Computed values

A neutral oxygen monovacancy in rhombohedral ordered Mg<sub>0.5</sub>Zn<sub>0.5</sub>O (R-3m) (relative to the pure elements, supercell of 64 atoms) was studied in PBEsol, where its formation energy equals 5.12 eV. Within PBE, the (010) surface of CoNiCu (Imm2) (7.2 Å film) is found to have a work function of 4.74 eV. Within PBEsol, InGaAlN3 (Cm) (remark: doubtful) is found to have a static dielectric constant of 10.8. c-Si was studied in HSE06@PBE, where its calculated widest gap near the Fermi level equals 1.172 eV and its calculated gap between filled and empty levels equals 1.172 eV. In the lab, it shows a band gap of 1.12 eV (298 K). Within PBE, the (11-20) rhombohedral ordered PbS<sub>0.5</sub>Se<sub>0.5</sub> surface (R-3m) (6.5-Å-thick slab) is found to have a work function of 4.34 eV. Nickel incorporated on the zinc sublattice (site 1 of 2) in trigonal Zn<sub>2</sub>CdMg<sub>3</sub>O<sub>6</sub> (P3m1) (1 of 6 replaced) was studied in PBE (remark: doubtful: the moment doesn't fit the electron count, so bands are partly filled on this k-mesh), where its net spin moment of the cell equals 2.125 μB and its largest spin moment on one atom equals 1.523 μB. Within LAK, a 2D form of SnHfN<sub>2</sub>Cl<sub>2</sub> is found to have an ionization potential of 7.37 eV. MgB2TiO6 (R-3) was studied in MACE-MPA-0 (machine-learned potential), where its shear modulus (Hill average) equals 85.53 GPa, its Young's modulus (Hill average) equals 215.2 GPa, its elastic constant C11 equals 335.0 GPa, its elastic constant C12 equals 102.9 GPa, its elastic constant C13 equals 68.54 GPa and its elastic constant C33 equals 221.4 GPa.